Computed values

compound  symmetry  system  functional  remark  result
N2 Sr1 Zr1  R-3m  -  r²SCAN  -  crystal density 5.89 g/cm3; energy above the lowest-energy combination of other phases -85 meV per atom; E_coh per atom 5.83 eV atom⁻¹
Al4 Ca1 Ni1  Cmcm  -  r²SCAN  -  mean atomic volume 17.4 A^3/atom
NaSnF3  R3c  -  GGA-PBEsol  -  ΔE_f -2.44 eV atom⁻¹
Cl6 Cs2 Ge1 Mn1  Amm2  -  HSE06+D3  -  net magnetic moment μ 0.00 μ_B/atom
Cl1 O4 Ta1  P21/m  -  r2SCAN+rVV10  -  mean atomic volume 14.3 A^3/atom
As6 Ca5 Ti2  Pbam  -  r²SCAN  without LO-TO splitting  highest Γ-point phonon frequency 345 cm⁻¹
I1 Li1 Mg1  Cmcm  -  r2SCAN+rVV10  -  mean atomic volume 27.2 A^3/atom
NaSH·H2O  Cc  -  HSE  -  theoretical lowest direct bandgap 4.80 eV
Cr1 Cs2 I6 In1  Fm-3m  -  r²SCAN  -  ΔE_f -1.10 eV atom⁻¹
Ba1 N1 Nb1 O2  Ima2  -  r²SCAN  -  clamped-ion permittivity ε_∞ computed with the r2SCAN functional 8.74
P2 S6 Sn1 Tl2  P-3  -  DD-r2SCANH with spin-orbit coupling  -  theoretical band gap E_g 1.30 eV
Pd1 Te4 Y5  R-3m  compare: mixture  DFT-LDA  -  volume V calculated within the local density approximation (LDA) 26.63 A^3/atom; energy of formation ΔE_f (DFT-LDA) -1.292 eV atom⁻¹
Lu2CdS4 thiospinel  -  -  r²SCAN  -  relative coherence contribution to the lattice thermal conductivity at 300 K (BTE, r2SCAN) 3 %; ratio of maximum to minimum directional lattice thermal conductivity at 300 K from the Boltzmann transport equation with the r2SCAN functional 1.00; lattice contribution to the thermal conductivity along the least conducting axis at 300 K, calculated by solving the BTE with the r²SCAN functional 7.35 W/(m·K); r2SCAN Boltzmann-equation mean phonon linewidth relative to frequency at 300 K 1.6 %; highest principal lattice thermal conductivity (LTC) at 300 K from an r2SCAN phonon BTE calculation 7.35 W/(m·K); cutoff MFP giving half of the total lattice thermal conductivity at 300 K by the BTE with the r2SCAN meta-GGA 160.9 nm
SrCu2  P6/mmm  -  r2SCAN+rVV10  -  crystal density 5.49 g/cm3; energy above the lowest-energy combination of other phases 37 meV per atom; E_coh per atom 3.41 eV atom⁻¹; electronic DOS g(E_F) 0.37 per eV per atom
In1 Rh2 Zn1  Fm-3m  -  r²SCAN  -  crystal density 10.75 g/cm3; energy above the lowest-energy combination of other phases -10 meV per atom; E_coh per atom 4.20 eV atom⁻¹; electronic DOS g(E_F) 0.32 per eV per atom
Ag2 Pr1 Zn1  Fm-3m  -  PBEsol, harmonic  -  softest optical mode frequency at q = 0 in GGA-PBEsol (negative if unstable) 70 cm⁻¹; PBEsol maximum zone-center phonon frequency without the nonanalytic term 151 cm⁻¹; lowest phonon frequency at cell-doubling q-points (PBEsol, negative if imaginary) -45 cm⁻¹; largest imaginary phonon frequency (PBEsol, given as negative, 0 if none) -45 cm⁻¹; ω_max (PBEsol phonons) 153 cm⁻¹
C4 Ni1 Y3  Immm  -  r2SCAN, for the best-conducting or the mean polarisation  -  lowest plasmon energy ħω_p (highest-conductivity or averaged polarization) 16.26 eV
As1 I1 Sr2  R-3m  -  r²SCAN  -  optical permittivity ε_opt 5.35
YPaAl2C3  P21/m  -  r²SCAN  -  net magnetic moment μ 0.00 μ_B/atom
Al1 Ir1 Li1 Pt1  F-43m  -  GGA-PBEsol  -  phonon-limited electrical resistivity at 300 K in the lowest-resistivity direction 2.37 micro-ohm cm; resistivity anisotropy ρ_max/ρ_min 1.00; phonon-limited electrical resistivity at 77 K from the Ziman formula 0.38 micro-ohm cm; phonon-limited (1/ρ)(dρ/dT) at T = 300 K 0.38 % per K; Drude relaxation time at 300 K 38.8 fs; plasma frequency (PBEsol) 7.30 eV
Cu3Se2  P-421m  -  rev-vdW-DF2  -  net magnetic moment μ 0.00 μ_B/atom
calcite-type GaBO3  -  -  a calculation of effective masses (r2SCAN on HSE06's structure, without spin-orbit coupling)  -  effective hole mass m_h* along the direction of smallest mass 2.02 m0; highest hole effective mass in any crystal direction 3.71 m0; splitting between the top two valence bands at the VBM 0.26 eV; min[E_CB2(k) − E_CB1(k)] for k near the CBM (r2SCAN) 2.24 eV; smallest separation ΔE_min to the next band for near-edge hole states 0.00 eV
F1 H1 Hg1 O1  Pmn21  -  optB86b-vdW  -  ΔE_f -1.04 eV atom⁻¹
ordered Li2CuSb0.5As0.5  P-4m2  -  r²SCAN  -  net magnetic moment μ 0.00 μ_B/atom